DFT results

formula, case, method, remark, "lower bound on log10 of the ratio of uptake rates, Cu(111) to SiOCH, at 150 °C", upper limit of log10 of the uptake rate on Cu(111) over that on SiOCH at 150 °C
"bare Cu(111) versus methylated amorphous SiO2 (a model of SiOCH), with 2.8 Si-CH3 and 1.4 OH per nm²", "initial uptake of bis(ethylcyclopentadienyl)ruthenium after the inhibitor 1-hexyne (100 Pa; a full layer wherever it stays), precursor pressure at the surface 10 Pa", transition-state theory on optB88-vdW//r2SCAN+rVV10 (no better than guessing on published processes), "r2SCAN+rVV10 missed its lab check on sticking probabilities; first steps on ideal surfaces, not a film's selectivity; one patch of a glass that a learned potential made; the limits are for a further step that takes 1 s or no time; the slab may have a lower form; this approach missed its lab check on selectivity; uptake on Cu(111) is rough; uptake on SiOCH may be too high", 9.4, 18.1